DFT results

crystal, symmetry, system, experimental value, functional, remark, work function [eV]
(010)-oriented orthorhombic intermetallic PtNi2Al3 surface, Cmmm, 12.3 Å thick, -, GGA-PBEsol, -, 4.82
(11-20)-oriented trigonal intermetallic NiCuAl3 surface, P-3m1, 6.1 Å thick, -, DFT-LDA, -, 4.80
(110)-oriented orthorhombic intermetallic Ti2ZnSn surface, Pmmm, 4.7 Å thick, -, r²SCAN, -, 4.56
NbSnS4, P2/m, "sheet, 4 layers", -, PBE+D3(BJ), -, 5.73
NdRh2Si2, I4/mmm, "(100) surface, 8.1 Å film", -, optB88-vdW, -, 3.94
(11-20)-oriented CdI2-type palladium ditelluride surface, -, 6.1 Å thick, -, GGA-PBEsol, -, 4.89
(001)-oriented cubic In1 Se4 Ta4 Te4 surface, F-43m, 5.6 Å thick, -, GGA-PBE, -, 4.53
(010)-oriented orthorhombic iron tetraboride surface, Pnnm, 5.3 Å thick, -, DFT-LDA, doubtful, 6.18
L12 Pd3Fe, Pm-3m, "(111) surface, 8.8 Å film", -, GGA-PBEsol, -, 5.11
(010)-oriented monoclinic titanium palladium silicide TiPdSi2 surface, P21/m, 7.1 Å thick, -, GGA-PBEsol, -, 4.58
Rh, -, "(111) film, about 11 Å thick", -, GGA-PBEsol, -, 5.31
rutile VO2, P42/mnm, "(100) surface, 11.3 Å film", VO2 (P21/c): work function 4.81 eV, GGA-PBE, -, 5.59
(001)-oriented MnP-type platinum monogermanide surface, Pnma, 9.1 Å thick, -, DFT-LDA, -, 4.94
delta-WN, P-6m2, "(11-20) surface, 10.0 Å film", WN (phase not stated): work function 5 eV, GGA-PBEsol, -, 4.52
(110)-oriented tetragonal titanium niobium carbide TiNbC2 surface, P4/mmm, 4.4 Å thick, -, GGA-PBE, -, 3.66
(11-20)-oriented trigonal C1 Ge6 Si1 surface, P3m1, 7.7 Å thick, -, GGA-PBE, -, 4.36